According to PBEsol ΔSCF on r2SCAN+rVV10 geometries, a C atom (bonded to 3 H and N; one of 8 alike) of intact adsorbed Zr(NMe2)4 on amorphous SiO2 with 4.1 OH groups/nm² (coverage 0.69 × 10¹⁴ cm⁻²) (remark: not checked against measurements; one small patch, and a learned potential made the glass; the surface is metastable, as it has a lower form; at best metastable, as a reacted form is lower) has a carbon 1s core-level binding-energy shift relative to gas-phase TDMAZ C bonded to 3 H and N, averaged over 8 atoms of -0.22 eV.